Simulation summary

formula, space group, case, method, surface energy [J m-2]
Ca-Mg-Zn compound CaMg₃Zn, P2₁/m, (001) slab, r²SCAN, 0.7